DFT results

Compound; Space group; Theory; Remark; E_f [eV/atom]; observed
Mg3Y3RhSi2; P-62m; HSE06; doubtful: it includes the strain energy of another functional's geometry; -0.74; -
Li3LaAs2; P-3m1; HSE06; -; -1.17; -
Cd2AlPN4; Pmn2_1; r2SCAN+rVV10; doubtful: it includes the strain energy of another functional's geometry; -0.65; -
TeO3; R-3c; WC; -; -0.93; formation enthalpy -352 kJ/mol
Cd6SSe5; P3m1; LDA; doubtful: it includes the strain energy of another functional's geometry; -0.54; -
Cs2NaInH6; Fm-3m; r²SCAN; -; -0.21; -
Ba2InO4; I4/mmm; HSE06; -; -1.97; -
YNi2SiP; I4mm; TM; -; -1.05; -
YNbO4; F-43m; WC; -; -2.99; -
Zr2RuSi2; Immm; mBEEF; doubtful: it includes the strain energy of another functional's geometry; -0.91; -
ordered In0.25Al0.75P0.75Sb0.25; P3m1; r²SCAN; -; -0.46; -
V6C3N; R3; HSE06; doubtful: it includes the strain energy of another functional's geometry; -0.76; -
ordered GeS0.5Se1.5; Pm; r2SCAN+D3(BJ); -; -0.21; -
Pb4SnS4Se; R-3m; r²SCAN; -; -0.63; -
TiTa2VC3; R3m; vdW-DF-cx; doubtful: it includes the strain energy of another functional's geometry; -0.70; -
HfPtSi; P-62m; r²SCAN; -; -1.12; -